Calculated properties

HISS gives the (100) surface of LaRh2P2 in P4/nmm (10.4 Å film) a DOS within ~0.2 eV of E_F of 0.225 states/eV per atom.

r2SCAN gives a neutral N-on-C antisite in Ti2Nb3CN4 in P-6m2 (40-atom cell, from the pure elements) a formation energy of -2.47 eV.

HSE06 gives a (112̄0)-oriented surface of SrPdF₆ in R3̄m, rhombohedral (10.9 Å thick) a mean nearest-neighbour distance of 1.991 Å, a height difference between the highest and lowest nuclei in the film of 10.00 Å and a shortest interatomic contact of 1.888 Å.

r2SCAN gives a substitutional chlorine impurity at the oxygen site (Cl_O) in LiNO₃ in C2/c, monoclinic (1 out of 18) a total spin magnetic moment of the cell of 1 μ_B and a largest local magnetic moment (spin contribution) of 0.311 μ_B.

PBEsol predicts that a substitutional manganese impurity at the silicon site (Mn_Si) in chalcopyrite CdSiAs₂ (6.25% Mn substitution) has a total spin magnetic moment of the cell of 3 μ_B and a largest local magnetic moment (spin contribution) of 2.968 μ_B.

TASK gives a (112̄0) thin film of RbBS₂ (with a thickness of about 8 Å) a calculated E_g of 3.65 eV.

HSE06+D3 predicts that a 2D form of HfTiS₄ in C2/m, monoclinic (4L) has a cleavage energy of 0.28 J m-2.

rSCAN predicts that a 2D form of matlockite-type BiOCl (2L) has a valence band maximum below the vacuum level of 7.76 eV.

rev-vdW-DF2 gives a (100)-oriented surface of CoPt₃Ni₂ in C2/m, monoclinic (12.9 Å thick) a WF of 5.50 eV.

r2SCAN gives the (11-20) surface of In3PSb2 in P-3m1 (8.0 Å film) a WF of 4.62 eV.

r2SCAN+SOC predicts that a (010)-oriented surface of La₂PdIn₂ in C2/m, monoclinic (8.0 Å thick) (remark: doubtful: it includes the strain energy of another functional's geometry) has a surface energy of 0.92 J m-2.

PBEsol gives a (100) film of PtSnSe (about 9 Å thick, with Si for the outermost Sn) a conduction band minimum below the vacuum level of 4.70 eV.